Calculated properties

r²SCAN+rVV10 gives Ag2BeGeSe4 [I-4] a calculated least direct gap of 1.14 eV.